DFT results

Formula  Symmetry  Functional  Remark  Result
VCoPd  C2/m  DFT-r2SCAN  -  field gradient Vzz (V) 1.40 ×10²¹ V/m²; field gradient's asymmetry (V) 0.04; quadrupole coupling size (V) 1.76 MHz; highest NQR line (V) 0.377 MHz; field gradient Vzz (Co) -1.02 ×10²¹ V/m²; field gradient's asymmetry (Co) 0.65
PtFe4Ti5  P4/mmm  DFT-r2SCAN  -  interband ε2 (0.5 eV) 66; interband ε2 (0.75 eV) 40; interband ε2 (1 eV) 31; interband ε2 (1.25 eV) 28; interband ε2 (1.5 eV) 24; interband ε2 (2 eV) 17
U3RhCs2O12  R-3m  DFT-r2SCAN  -  calculated least direct gap 0.35 eV; calculated band gap with spin-orbit coupling 0.26 eV
C18H20N4  P-1  r²SCAN+rVV10  -  energy above hull 184 meV/atom; cohesive energy 4.89 eV/atom; density 1.32 g/cm³
Mn2YBaS5  P4/mmm  DFT-r2SCAN  -  band centre from the Fermi level (filled shells, S 3p) -3.05 eV
ErNaP4O12  P2_1/c  r²SCAN shifted to the HSE06 gap  4f levels left out  onset of direct absorption at 1 per μm 8.30 eV; calculated onset above band gap 0.61 eV; onset of direct absorption at 10 per μm 8.91 eV; direct absorption at 589 nm 0.00 per μm; efficiency of an ideal solar cell 0.5 μm thick by direct absorption 0.0 %
V2CuTe2O10  P-1  DFT-HSE06  -  sizes of the largest moments within atomic spheres (Cu) 0.77 μB
Sc2FeAuC  P4/mmm  DFT-r2SCAN  -  mean interband ε2 from 800 to 2500 nm 25
YCaTe2  R-3m  r²SCAN+rVV10  -  daylight through a 10 nm film 81 %; width of hyperbolic range 0.06 eV; mean interband ε2 from 800 to 2500 nm 2.7
Hf3IrPd2Al3  P-62m  DFT-r2SCAN  -  mean Bader basin volume (Hf) 14.2 Å³; mean Bader basin volume (Ir) 32.7 Å³; mean Bader basin volume (Pd) 27.2 Å³; mean Bader basin volume (Al) 8.6 Å³
CsLuNiSe3  P21/m  r²SCAN+rVV10  -  mean Bader basin volume (Cs) 36.8 Å³; mean Bader basin volume (Lu) 14.4 Å³; mean Bader basin volume (Ni) 13.2 Å³; mean Bader basin volume (Se) 34.6 Å³
GaIr2TiLa  I-4m2  DFT-r2SCAN  -  resistivity times mean free path along worst axis 28.4 ×10⁻¹⁶ Ω m²